DFT results

amorphous phase of InGaZnO4 (270 K/ps quench), Zn atom (bonded to 3 O at 1.90 to 1.95 Å), pristine, quenched model 4; r2SCAN with semicore states (remark: such values missed their lab check; a learned potential made the glass); quadrupole coupling C_Q of ⁶⁷Zn: 52.5 MHz
diamond cubic Si (space group Fd-3m, #227), carbon–fluorine complex (C_i–F_i), charge -1, Cs symmetry, local vibrational mode: the highest of 3 found about its light atoms; HSE06 at r2SCAN's lattice (remark: further local modes may be missing); harmonic wavenumber (64-site cell, one k-point): 986 cm-1
gaseous SnH2(NMe3), name: dihydrido(trimethylamine)tin; B2GP-PLYP-D3(BJ)//ωB97X-D3(BJ) (remark: not checked against measurements); vertical ionization energy: 7.45 eV; adiabatic ionization energy: 6.96 eV; adiabatic electron affinity (the anion is in loosely held pieces): 0.18 eV; anion vertical detachment energy (the anion is in loosely held pieces): 1.26 eV
the gas-phase ligand exchange MoH2Cp2 + AlI3 → MoHCp2I + AlHI2; transition-state theory with Eckart tunneling on ωB97M-V//ωB97X-D3(BJ) (remark: not checked against measurements; the pair may be trapped as a complex); log10 of the reaction probability per collision (100 °C, high-pressure limit): -9.0; log10 of the reaction probability per collision (200 °C, high-pressure limit): -8.5; log10 of the reaction probability per collision (300 °C, high-pressure limit): -8.2; log10 of the reaction probability per collision (400 °C, high-pressure limit): -8.0